Simulation summary

a parallel bilayer of CdI2-type ZnBr2 on SnSe2 in AbC AbC stacking (stacking listed bottom to top, anions in uppercase, layers strained to a common in-plane lattice constant) was studied in optB86b-vdW (remark: not checked against measurements), where its valence band edge E_v relative to the vacuum above the top surface equals -5.900 eV and its conduction band edge with respect to the vacuum level above the slab equals -5.213 eV.